r²SCAN predicts that RhGeP (Pmn2<sub>1</sub>) has an atomic volume of 15.8 Å³/atom.
r²SCAN gives Ru3NdB2(10-10) surface (P6/mmm, hexagonal) a surface energy σ of 2.24 J/m2.
r²SCAN gives BiCuW<sub>2</sub>O<sub>8</sub> (bismuth copper tungsten oxide) (C2/c) a ΔE<sub>f</sub> of -1.86 eV/atom.
HSE06, with the vacuum from r2SCAN gives the Be<sub>3</sub>Te<sub>2</sub>Se (1 0 0) surface (Cmc2<sub>1</sub>) an ionization energy (HSE06) of 5.77 eV and an electron affinity χ calculated with HSE06 of 2.57 eV.
r²SCAN gives RbYZnSe<sub>3</sub> (rubidium yttrium zinc selenide) (Cmcm) a ΔE<sub>f</sub> of -1.65 eV/atom.
RPBE predicts that the L10 MnAl (1 0 1) surface has a ΔE_Cl (RPBE) of -1.11 eV.
r2SCAN, for its lowest face gives α-UO<sub>3</sub> (P-3m1) a γ<sub>s</sub> of 0.42 J/m2 and an ionization potential of the surface of 7.83 eV.
r²SCAN gives the (1 1 0) surface plane of SrPt<sub>2</sub>Sb<sub>2</sub> (strontium platinum antimonide) (P4/nmm) an E<sub>vac</sub> − E<sub>F</sub> of 3.85 eV.